Simulation summary

Q: What does r2SCAN ΔSCF on r2SCAN+rVV10 geometries give for a surface Ir atom (bonded to 9 Ir, and to N of the adsorbate; 0.1 Å above the adsorbate-free surface's top heavy atom) beside intact adsorbed NMe3 on clean Ir(111) surface (surface concentration Γ = 0.98 nm⁻²) (remark: its lab check passed, but had no case like this)?
A: The BE(Ir 4f7/2) relative to the Fermi edge with single-line experimental calibration is 60.63 eV, the Ir 4f7/2 binding energy shift relative to the substrate peak is -0.18 eV, the Ir 4f7/2 BE shift from the substrate line (initial-state part only) is -0.26 eV and the final-state term of ΔEB(Ir 4f7/2) relative to the substrate peak is 0.08 eV.